DFT results

PBE+D3(BJ) predicts that MnAg₂SiO₄ (space group P3̄m1) (+3% biaxial strain in the (0001) plane) (remark: doubtful) has a strain energy per atom of 23.96 meV/atom.

PET-OMAD-S (machine-learned potential) predicts that Cu₂CsBr₃ (space group Cmcm) (-1% uniaxial strain along [010]) has a strain energy per atom of 0.084 meV/atom and an axial stress under uniaxial loading (tensile positive) of -0.101 GPa.

PBEsol predicts that ordered Ba₀.₅Sr₀.₅ZrO₃ (space group P4/mmm) (-2% biaxial strain in the (001) plane) (remark: doubtful) has a strain energy per atom of 14.89 meV/atom.

PBEsol predicts that In3AlO6 (space group R3) (-3.6% biaxial strain in the (0001) plane, other dimensions held) has a strain energy per atom of 48.55 meV/atom and a ⟨σ∥⟩ (tension positive) of -20.30 GPa.

PET-OMat-S (machine-learned potential) gives 4H-SiC (space group P6₃mc) (+0.75% biaxial strain in the (0001) plane) a strain energy per atom of 2.099 meV/atom and a ⟨σ∥⟩ (tension positive) of 4.203 GPa.

PBEsol gives Ni₃PdCo₂Fe₂ (space group Pmm2) (+3% biaxial strain in the (001) plane, other dimensions held) (remark: doubtful) a strain energy per atom of 27.07 meV/atom.

GFN1-xTB (tight binding) predicts that GaW₄S₈ (space group F4̄3m) (+1.5% biaxial strain in the (001) plane) has a strain energy per atom of -0.326 meV/atom and a ⟨σ∥⟩ (tension positive) of 1.431 GPa.

revPBE predicts that Rh₃NdC (space group Pm3̄m) (+1.5% biaxial strain in the (001) plane, other dimensions held) has a strain energy per atom of 8.192 meV/atom and a ⟨σ∥⟩ (tension positive) of 5.492 GPa.

PBEsol gives corundum-type Ga₂O₃ (+0.75% uniaxial strain along [1-100]) a strain energy per atom of 0.446 meV/atom and an axial stress under uniaxial loading (tensile positive) of 2.086 GPa.

PBEsol+D3(BJ) gives 2H-AlCuO₂ (-1.2% biaxial strain in the (0001) plane) a strain energy per atom of 3.263 meV/atom and a ⟨σ∥⟩ (tension positive) of -4.599 GPa.

PET-OMAD-S+D3(BJ) (machine-learned potential) gives ordered KO₃Br₀.₅Cl₀.₅ (space group R3m) (+3.6% uniaxial strain along [1-100], other dimensions held) a strain energy per atom of 2.270 meV/atom and an axial stress under uniaxial loading (tensile positive) of 0.939 GPa.

PET-MAD-S 1.6 (machine-learned potential) gives ordered Ge₀.₁₂₅Si₀.₈₇₅ (space group Pm) (-1.2% uniaxial strain along [001]) a strain energy per atom of 1.300 meV/atom and an axial stress under uniaxial loading (tensile positive) of -1.716 GPa.